Calculated properties

In the lab, In2Te (phase not stated) shows a formation enthalpy of -19 kcal/mol (298 K). monoclinic In2Te [C2/m, #12] was studied in mBEEF (remark: doubtful: it includes the strain energy of another functional's geometry), where its formation energy equals -0.1 eV per atom.

The (110) facet of tetragonal AlN [P42/mnm, #136] (9.4 Å thin film) was studied in PET-OMat-S (machine-learned potential), where its surface energy equals 2.3 J/m².

tetragonal ScRh2CoB [P4/mmm, #123] was studied in GGA-PBEsol, where its lattice constant a equals 4.060 Å and its lattice constant c equals 3.866 Å.

Within HSE12s, the (010) surface of Y2CoMnO6 [P21/c] (5.6 Å film) (remark: doubtful: this k-mesh is coarse for a metal) is found to have an electron affinity of 4.4 eV.